Simulation summary

monoclinic Ba6La2In4O15 in #9
functional: DD-RSH-CAM with spin-orbit coupling
calculated lowest direct band-to-band transition energy minus band gap in DD-RSH-CAM: 0.01 eV

HfGeO4 in I41/amd
functional: DD-RSH-CAM with spin-orbit coupling
calculated lowest direct band-to-band transition energy minus band gap in DD-RSH-CAM: 0.00 eV

tetragonal AgCu2TaSe4 in #111
functional: DD-RSH-CAM with spin-orbit coupling
calculated lowest direct band-to-band transition energy minus band gap in DD-RSH-CAM: 0.64 eV

scheelite-type YVO4
functional: DD-RSH-CAM with spin-orbit coupling
calculated lowest direct band-to-band transition energy minus band gap in DD-RSH-CAM: 0.00 eV